Computed values

Q: What does CCSD(T)//ωB97X-D3(BJ) give for the homogeneous gas-phase protolytic reaction between RuCl₄ and H₂O₂ producing Ru(OOH)Cl₃ and HCl (remark: the same calculation in ωB97M-V missed its lab check on transition metals' reaction enthalpies; a ground state's spin is unsure)?
A: The heat of reaction ΔH at 298 K is -9.3 kJ mol⁻¹.

Task: estimate the BEEF-vdW on rescaled rev-vdW-DF2 geometries result for a single manganese atom substituted into the copper lattice 5.4 Å beneath the (100) face (remark: the same calculation in rev-vdW-DF2 missed its lab check on pure metals).
Answer: substitutional incorporation energy of an isolated Mn atom, with the displaced Cu placed in solid Cu -3.00 eV